DFT results

Formula & Symmetry & Case & Method & EA [eV] \\
\hline
Sb6SeTe8 & - & two-dimensional crystal & r2SCAN & 4.32 \\
antifluorite Mg2Ge & Fm-3m & (110) surface, 9.0 Å film & PBEsol & 3.62 \\